First-principles data

When a (11-20)-oriented Ni2SeS surface (P-6m2) (thickness t = 3.6 Å) is calculated with DFT-PBE, the density of states within about 0.2 eV of the Fermi level is 1.014 states/eV per atom.

We ran DFT (r2SCAN) on a (10-10)-oriented ThNiIn surface (P-62m) (thickness t = 18.8 Å) and found that its density of states within about 0.2 eV of the Fermi level is 0.616 states/eV per atom.

When a (001) slab of ScAu2 (ca. 13 Å thick) is calculated with RPBE, the density of states within about 0.2 eV of the Fermi level is 0.650 states/eV per atom.

We ran revPBE+D3(BJ) on SnGe3 (R3m) and found that its density of states within about 0.2 eV of the Fermi level is 0.071 states/eV per atom.

When a (110)-oriented Cu surface (thickness t = 11.3 Å) is calculated with DFT (LDA), the density of states within about 0.2 eV of the Fermi level is 0.285 states/eV per atom.

We ran DFT (LDA) on a (11-20)-oriented PbGe2C surface (P-6m2) (thickness t = 7.9 Å) and found that its density of states within about 0.2 eV of the Fermi level is 0.356 states/eV per atom.

When a (010)-oriented TiGeSi surface (P21/c) (thickness t = 7.3 Å) is calculated with DFT-PBEsol, the density of states within about 0.2 eV of the Fermi level is 0.791 states/eV per atom.

When RuCoSi2 (P21) is calculated with optB88-vdW, the density of states within about 0.2 eV of the Fermi level is 0.628 states/eV per atom, the spin polarisation near the Fermi level is -11.21 % and the largest spin moment on one atom is 0.499 μB.

We ran DFT (r2SCAN) on a (010)-oriented orthorhombic TiNiSi surface (thickness t = 3.6 Å) and found that its density of states within about 0.2 eV of the Fermi level is 0.742 states/eV per atom.

When a (0001) film of NbSi2 (about 9 Å thick, with Ti for the outermost Nb) is calculated with DFT-PBEsol, the density of states within about 0.2 eV of the Fermi level is 0.732 states/eV per atom.

When Zr2TaC2N (I4/mmm) is calculated with LDA (VWN), the density of states within about 0.2 eV of the Fermi level is 0.291 states/eV per atom.

We ran DFT (r2SCAN) on Ru2CoNi (Pmmm) and found that its density of states within about 0.2 eV of the Fermi level is 1.066 states/eV per atom, its mean Fermi velocity is 3.877 10⁵ m/s, its spin polarisation near the Fermi level is -10.72 % and its largest spin moment on one atom is 1.537 μB.